Simulation summary

According to AM05, Co4Mn3 (R-3m, no. 166) (-3% biaxial strain in the (0001) plane) has a DOS within ~0.2 eV of EF of 1.409 states/eV per atom.

At the PBEsol level, WAsBi (Pmn21) (on the lattice of WSbBi) (remark: doubtful: the cells may differ in a second way, such as a distortion that only some of them made, so their differences needn't come from the stated change) shows a DOS within ~0.2 eV of EF of 0.471 states/eV per atom.

According to r2SCAN, a 2D slab of MoSe2Te2Ti has a DOS within ~0.2 eV of EF of 0.465 states/eV per atom.

At the AM05 level, RhRu (P2/m, no. 10) (on the lattice of RuCo) shows a DOS within ~0.2 eV of EF of 0.850 states/eV per atom.

At the revPBE level, Cu2AsCl (P3m1) (+2% biaxial strain in the (0001) plane) shows a DOS within ~0.2 eV of EF of 0.413 states/eV per atom and a mean carrier speed at the Fermi energy of 4.624 10⁵ m/s.

At the LDA level, S3TeVW (P3m1, no. 156) (on the lattice of WMoS3Te) shows a DOS within ~0.2 eV of EF of 0.586 states/eV per atom and a largest local spin magnetic moment μ_spin of 0.047 μB.

At the r2SCAN+rVV10 level, WMo6 (Fmmm) (+1.5% biaxial strain in the (001) plane) shows a DOS within ~0.2 eV of EF of 0.516 states/eV per atom, a strain energy per atom of 9.923 meV per atom and a mean in-plane stress σ∥ (positive = tensile) of 6.670 GPa.

At the PBE level, NbO4Ti (Cmmm, no. 65) shows a DOS within ~0.2 eV of EF of 0.601 states/eV per atom and a total-energy difference E − E_Pmn21 of 1.19 meV per atom.